| crystal | space group | case | theory | remark | result | experiment |
|---|---|---|---|---|---|---|
| Co9ZnGa2 | P4/mmm, tetragonal | (001) plane strained biaxially by -1.5% | DFT (PBEsol) | - | magnetization M 1.04 Bohr magnetons per atom | - |
| Hf4MoN3 | P63/mmc | - | hybrid DFT (HSE06) | - | calculated energy gap 0.00 eV | - |
| ZrAl3-type Pd3In | I4/mmm | +1% uniaxial strain along [001] | DFT (PBEsol) | doubtful: the average over energy may be far from the value at the Fermi level itself, and can even change the other way | N(E) within ~0.2 eV of E_F 0.498 states/eV per atom | - |
| SrMgAg2Au3 | C2, monoclinic | lattice parameters set to CaMgAg2Au3 values | hybrid DFT (HSE06) | - | calculated energy gap 0.00 eV | - |
| SnO | Pca21, orthorhombic | uniaxial ε_[100] = +3%, ε_⊥ = 0 | hybrid DFT (HSE06) | - | optical absorption threshold at 10 per micron 3.380 eV; reflectance at 589 nm 20.20 %; n at 589 nm 2.633; extinction coefficient at 589 nm 0.000; n at 193 nm 1.569; extinction coefficient at 193 nm 1.302 | unstrained SnO (P4/nmm): refractive index 2.78 (at 589 nm) |
| Ru2RhNi2Ga5 | R-3m, rhombohedral | uniaxial ε_[0001] = +1%, ε_⊥ = 0 | DFT (r2SCAN) | - | ⟨d_NN⟩ 2.528 angstrom; smallest first-neighbour distance of gallium 2.500 angstrom; maximum distance from Ga to its first-shell neighbors 3.004 angstrom | - |
| LiBiSi2O6 | R3, rhombohedral | - | CHGNet 0.3.0 (machine-learned potential) | without LO-TO splitting | highest-frequency Γ mode without LO–TO splitting 835 1/cm | - |
| HfCoSi | Pnma, orthorhombic | (001) plane strained biaxially by -1.2% | DFT (r2SCAN) | - | maximum distance from Hf to its first-shell neighbors 3.330 angstrom; lattice strain Δd/d_0 of the (001) planes 1.080 % | - |
| RhLi7 | Fm-3m, cubic | - | PBEsol+DMFT | - | largest long-lived d-shell local moment in the paramagnetic state 0.046 μ_B; largest unscreened (instantaneous) d-shell local moment 0.983 μ_B; effective mass enhancement 1.041 | - |
| Ag2YAsO4 | P2/m, monoclinic | lattice parameters set to Na2YAsO4 values | DFT (PBEsol) | - | N(E) within ~0.2 eV of E_F 0.045 states/eV per atom | - |
| FeRu3 | I4/mmm, tetragonal | - | BEEF-vdW | - | magnetization M 0.00 Bohr magnetons per atom | - |
| PbGeBr4 | P2/m, monoclinic | - | rVV10 | doubtful | orientationally averaged effective hole mass (harmonic average) 0.817 m_e | - |